Computed values

[HISS] Sc4CN (P2/m, monoclinic): atomic volume = 16.8 Å3/atom
[LDA (VWN)] GdHBr2 (P63/mmc, hexagonal), at the lattice parameters of ErHBr2: maximum spin magnetic moment on a single atom = 6.954 μB
[HSE06 hybrid DFT] ditungsten nitride (P63/mmc, hexagonal), +4.5% (10-10) biaxial strain: calculated energy band gap = 0.00 eV
[PBEsol+DMFT] Mg2Nb2Zr (I4/mmm, tetragonal): maximum long-time d-shell magnetic moment in the paramagnetic phase = 0.152 μB, max. instantaneous d moment = 1.795 μB, ratio of the quasiparticle effective mass to the band mass = 1.102